First-principles data

Formula; Symmetry; Method; G_Hill [GPa]; Modulus of elasticity (Hill average) [GPa]; Hill-averaged Poisson ratio; Aggregate compressional wave velocity VP [km/s]; Polycrystalline shear wave velocity [km/s]; Debye temperature derived from elastic moduli [K]
Co2Ni3Pt2; Cm, no. 8; SevenNet-l3i5 (machine-learned potential); 84.39; 225.6; 0.337; 5.085; 2.523; 365.8